We ran HSE06 on the point defect Ag_Si in 4H-silicon carbide (4H polytype, charge -1, spin 1, on the hexagonal site of Si, about C3v symmetry, nucleus: Si with 4 C at 1.83 to 1.89 Å, 1.83 Å from the atom with the most spin, mean of 3 alike) (remark: the isotropic part lacks core polarization) and found that its Si-29 contact hyperfine constant is 10.0 MHz and its anisotropic part b of the silicon-29 hyperfine interaction (where A∥ = a + 2b) is 0.19 MHz.